DFT results

ZnCdGeSe4 in I-4 by HSE06 hybrid DFT (remark: doubtful: it includes the strain energy of another functional's geometry) -> energy relative to the composition-weighted average of Cd2GeSe4 and Zn2GeSe4 in their I-42m forms 1.414 meV per atom